Computed values

With r2SCAN+rVV10, we obtain for CdGa2SnAs4 (space group I-42m) an average on-site force constant of Cd of 106 N/m, an average on-site force constant of Ga of 134 N/m, an average on-site force constant of Sn of 176 N/m and an average on-site force constant of As of 161 N/m.
Calculations on johachidolite (CaAlB3O7) with r2SCAN meta-GGA yield an average on-site force constant of Ca of 90 N/m, an average on-site force constant of Al of 346 N/m, an average on-site force constant of B of 521 N/m and an average on-site force constant of O of 388 N/m.